beta-tin nitride (P63/m) | PBE+D3(BJ) (remark: doubtful: it includes the strain energy of another functional's geometry) | heat of formation: 0.2 eV per atom